First-principles data

Task: estimate the PBE+D3(BJ) result for C1 O2 Sn2 (I-4m2).
Answer: volume 14.5 Å³ per atom